Q: What does rev-vdW-DF2 with spin-orbit coupling give for a 5-layer stack of WS2 in AbA BcB AbA BcB CaC stacking (sites labeled bottom to top, uppercase for anions and lowercase for cations) (remark: not checked against measurements)?
A: The E_v(Γ) vs. top-surface vacuum level is -5.430 eV, the projected weight of the highest-energy valence band state on layer 1 from the bottom is 4 %, the projected weight of the highest-energy valence band state on layer 2 from the bottom is 21 %, the projected weight of the highest-energy valence band state on layer 3 from the bottom is 32 %, the projected weight of the highest-energy valence band state on layer 4 from the bottom is 32 % and the projected weight of the highest-energy valence band state on layer 5 from the bottom is 10 %.